{"compound": "Li4CaMgSn2", "space_group": "R-3m", "method": "PBE", "mass density [g/cm3]": 3.436, "avg. NN distance rNN [angstrom]": 2.867, "unit-cell edge length a [angstrom]": 4.808, "c-axis length [angstrom]": 23.86, "average distance from the Mg site to its 8 nearest neighbors [angstrom]": 2.888}